Computed values

* GeLi4MgO8SiZn in No. 6: DFT-PBEsol mean Mg–neighbor distance (4 nearest neighbors) 1.963 Å, mean Zn–neighbor distance (4 nearest neighbors) 1.984 Å
* CdMgO6Zn4 in No. 8: DFT-PBE mean Mg–neighbor distance (4 nearest neighbors) 1.987 Å, mean Cd–neighbor distance (4 nearest neighbors) 2.188 Å
* MgO3Zn2 in No. 8: DFT-PBE mean Mg–neighbor distance (4 nearest neighbors) 1.989 Å